Formula; Space group; Case; Method; Remark; Theoretical electronic band gap [eV]
Ba2ScO4; No. 139; (100) facet, 4.1 Å film; HSE06 hybrid DFT; -; 0.00
CaRu4Ge6; No. 121; -; DFT (PBEsol); -; 0.00
Hf2TiIrO8; Cmm2; -; HISS; doubtful; 2.12
K2AuCoO4; Amm2; (010) surface, 8.8 Å film; HSE06 hybrid DFT; -; 3.19
NaLiTi2Ir2Sn2; No. 115; -; HSE06 hybrid DFT; -; 1.78
La4Sc; I4/mmm; (101) surface, 10.7 Å film; r2SCAN+SOC; -; 0.00
Sr2SnO2S2; No. 12; -; HSE06 hybrid DFT; -; 3.50
Cs3Ag2Cl3Br2; No. 139; -; HSE06 hybrid DFT; -; 3.01